NaCl-type tin antimonide, As-for-Sn substitution, on 1 of 16 sublattice sites by PBEsol → substitution energy 0.34 eV
WZrSeTe3 (No. 156), Nb-for-Zr substitution, on 1 of 4 sublattice sites by rev-vdW-DF2 → substitution energy 1.12 eV
CaCu2O3 (Pmmn), Al substituting for Cu, 1 in 8 by PBE → substitution energy -4.62 eV
w-BN (P63mc), S substituting for N, 1 in 18 by PBEsol (remark: doubtful: it includes the strain energy of another functional's geometry) → substitution energy 8.58 eV
RuCo5Al6 (P4/mmm), Mn substituting for Co (site 1 of 3), 1 in 10 by LDA (remark: doubtful: it includes the strain energy of another functional's geometry) → substitution energy 1.28 eV
cubic zirconium(IV) carbide, N-for-C substitution, on 1 of 16 sublattice sites by PBEsol → substitution energy -2.44 eV
stannite copper zinc tin selenide, Ga-for-Sn substitution, on 1 of 4 sublattice sites by optB88-vdW (remark: doubtful: it includes the strain energy of another functional's geometry) → substitution energy -0.62 eV
Sn3GeO8 (Immm), Bi substituting for Sn (site 2 of 2), 1 in 6 by SevenNet-l3i5+D3(BJ) (machine-learned potential) → substitution energy 2.69 eV
ThCr2Si2-type BaRh2As2, Pb-for-As substitution, on 1 of 10 sublattice sites by PBEsol → substitution energy 1.31 eV
ordered Sn0.2Ge0.2Si0.6 (No. 160), Sb-for-Sn substitution (site 2 of 2), on 1 of 6 sublattice sites by r²SCAN+rVV10+SOC (remark: doubtful: it includes the strain energy of another functional's geometry) → substitution energy 0.69 eV
SnSi5C6 (No. 146), B-for-C substitution (site 4 of 4), on 1 of 12 sublattice sites by PBE+D3 (remark: doubtful: it includes the strain energy of another functional's geometry) → substitution energy 1.45 eV
rutile magnesium difluoride, H-for-F substitution, on 1 of 16 sublattice sites by r2SCAN → substitution energy 5.44 eV